Computed values

Calculations on CH3C(O)CHCHC(CC)CC* + O* → CH2C(O)CHCHC(CC)CC* + OH* on Ru(10-11) with r²SCAN+rVV10//rev-vdW-DF2 (remark: not checked against measurements) yield a surface reaction energy ΔE, each adsorbate in its own cell of -0.05 eV.
Calculations on the reaction Mo(C6H6)2 → C12H11Mo* + H* (by C-H scission) at a full inhibitor layer of aniline (bound by aniline → C6H6N* + ½ H2; 2.6 per nm²) on clean (110) facet of Mo (cell footprint 1.54 nm²) with r²SCAN+rVV10 (remark: not checked against measurements; a structure isn't fully relaxed; the inhibitors move aside, over an unknown barrier) yield a ΔEr for forming the adsorbed products from the non-interacting reactants of 1.11 eV.